DFT results

TM run on tetragonal BiTeY₂ in No. 123 finished: electronic DOS in a window of about ±0.4 eV centered on the Fermi energy = 0.408 states/eV per atom
OFR2 run on cubic MoNiTi₂ in No. 225 finished: electronic DOS in a window of about ±0.2 eV centered on the Fermi energy = 0.508 states/eV per atom, average Fermi velocity = 3.408 10⁵ m/s
OFR2 run on Cs2TiClBr5 in I4mm finished: volume = 32 Å³/atom
MACE-MPA-0 (machine-learned potential) run on hexagonal LuNi₃Si₂ in No. 191 finished: elastic constant C44 = 92.72 GPa, ν_H = 0.264, v_L (polycrystal) = 5.850 km/s, transverse elastic wave velocity in the polycrystal = 3.313 km/s, elastic Debye temperature θ_D = 458.0 K
PET-OMat-S (machine-learned potential) run on tetragonal CuMgSe₄Zn₂ in No. 121, -2% uniaxial strain parallel to [100] finished: strain energy per atom = 0.757 meV/atom, σ_uniaxial (tensile > 0) = -0.518 GPa
MACE-MPA-0 (machine-learned potential) run on ScMn2 in Fd-3m, on the lattice of ScOs2 finished: v_L (polycrystal) = 4.128 km/s, transverse elastic wave velocity in the polycrystal = 2.745 km/s, elastic Debye temperature θ_D = 348.6 K
DFT (PBEsol) run on Ru4CuAl3 in P4/mmm finished: volume = 13 Å³/atom
r2SCAN meta-GGA run on HfVSi in P-62m finished: ρ = 8.903 g/cm3, nearest-neighbor distance averaged over all atoms = 2.594 Å, cell length a = 6.890 Å, length of lattice vector c = 3.505 Å, average V-site bond length (4 nearest neighbors) = 2.545 Å
HSE06 hybrid DFT run on tetragonal GeIr₂LaSi in No. 107 finished: calculated band-gap energy = 0.0 eV
DFT (PBEsol) run on Ni₂O₄Si spinel (remark: doubtful) finished: orientationally averaged effective hole mass (harmonic average) = 1.456 m_e
DFT-LDA run on rhombohedral C₄HfOZr₇ in No. 160 finished: volume = 15 Å³/atom
r2SCAN meta-GGA run on NaO2Br in C2/c finished: volume = 15 Å³/atom